r²SCAN+rVV10 run on K3CeU3Se8 (R-3m) finished: mean Bader effective charge Q_B of K = 0.81 e, mean Bader effective charge Q_B of Ce = 1.78 e, mean Bader effective charge Q_B of U = 1.90 e, mean Bader effective charge Q_B of Se = -1.24 e
r2SCAN run on La₃CuGe₃ (Imm2) finished: mean Bader effective charge Q_B of La = 1.34 e, mean Bader effective charge Q_B of Cu = -0.55 e, mean Bader effective charge Q_B of Ge = -1.16 e
r2SCAN run on Nb2Mn3Ru (C2) finished: mean Bader effective charge Q_B of Nb = 0.81 e, mean Bader effective charge Q_B of Mn = -0.07 e, mean Bader effective charge Q_B of Ru = -1.41 e
r2SCAN run on Mg₁₄CoBi (P6̄m2) finished: mean Bader effective charge Q_B of Co = -3.84 e, mean Bader effective charge Q_B of Bi = -2.51 e
r2SCAN run on K2AmTeO6 (Fm-3m) finished: mean Bader effective charge Q_B of K = 0.84 e, mean Bader effective charge Q_B of Am = 2.43 e, mean Bader effective charge Q_B of Te = 3.44 e, mean Bader effective charge Q_B of O = -1.26 e
r2SCAN run on CaCo2In5 (Immm) finished: mean Bader effective charge Q_B of Ca = 1.43 e, mean Bader effective charge Q_B of Co = -0.46 e, mean Bader effective charge Q_B of In = -0.10 e
r²SCAN+rVV10 run on C₃₀H₃₂N₂O₂S₂Si₂ (P1̄) finished: mean Bader effective charge Q_B of H = 0.02 e
r²SCAN+rVV10 run on RbCe₂S₄ (Pnma) finished: mean Bader effective charge Q_B of Rb = 0.81 e, mean Bader effective charge Q_B of Ce = 1.97 e, mean Bader effective charge Q_B of S = -1.19 e
r2SCAN run on LiPu₂N₃ (Immm) finished: mean Bader effective charge Q_B of Li = 0.89 e, mean Bader effective charge Q_B of Pu = 2.00 e, mean Bader effective charge Q_B of N = -1.63 e
r2SCAN run on CeAuSiH (P-3m1) finished: mean Bader effective charge Q_B of Ce = 1.62 e, mean Bader effective charge Q_B of Au = -1.41 e, mean Bader effective charge Q_B of Si = 0.48 e, mean Bader effective charge Q_B of H = -0.69 e
r²SCAN+U run on Fe3(AsO4)2(O2)4 (P-1) finished: mean Bader effective charge Q_B of Fe = 1.89 e, mean Bader effective charge Q_B of As = 2.85 e, mean Bader effective charge Q_B of O = -0.71 e
r2SCAN run on Ba₆AgP (P3̄1c) finished: mean Bader effective charge Q_B of Ba = 0.72 e, mean Bader effective charge Q_B of Ag = -1.92 e, mean Bader effective charge Q_B of P = -2.04 e
r²SCAN+rVV10 run on Cs₃Bi₃NpSe₈ (R3̄m) finished: mean Bader effective charge Q_B of Cs = 0.79 e, mean Bader effective charge Q_B of Bi = 1.20 e, mean Bader effective charge Q_B of Np = 1.90 e, mean Bader effective charge Q_B of Se = -0.98 e
r2SCAN run on Sr2Ca3Ga2 (C2/m) finished: mean Bader effective charge Q_B of Sr = 1.11 e, mean Bader effective charge Q_B of Ca = 0.97 e, mean Bader effective charge Q_B of Ga = -2.57 e
r2SCAN run on YV2Pd9 (P4/mmm) finished: mean Bader effective charge Q_B of Y = 1.72 e, mean Bader effective charge Q_B of V = 1.28 e, mean Bader effective charge Q_B of Pd = -0.47 e
r2SCAN run on CoNiPd₆ (P4/mmm) finished: mean Bader effective charge Q_B of Co = 0.60 e, mean Bader effective charge Q_B of Ni = 0.36 e, mean Bader effective charge Q_B of Pd = -0.16 e